Computed values

A substitutional sulfur impurity adjacent to a substitutional gallium impurity (S_{Ge}–Ga_{Ge}) in diamond-cubic Ge in Fd-3m (at the measured lattice, charge 0, spin 1/2, about C3v symmetry, nucleus: Ge with 4 Ge at 2.45 Å, 6.11 Å from the atom with the most spin, mean of 6 alike) was studied in r²SCAN on HSE06 geometries (remark: the cell is far too small for this state; sensitive to the k-mesh; the isotropic part lacks core polarization), where its isotropic ⁷³Ge hyperfine constant equals -17.9 MHz and its ⁷³Ge dipolar hyperfine constant T (A∥ = a_iso + 2T) equals -0.46 MHz.
Within DD-PBE0 on HSE06 geometries, Mg on Ge's site in α-quartz GeO2 in P3121 (charge -1, spin 1/2, about C2 symmetry, nucleus: Ge with 4 O at 1.73 to 1.74 Å, 4.43 Å from the atom with the most spin, mean of 2 alike) (remark: the isotropic part lacks core polarization) is found to have an isotropic ⁷³Ge hyperfine constant of 0.72 MHz and a ⁷³Ge dipolar hyperfine constant T (A∥ = a_iso + 2T) of 0.02 MHz.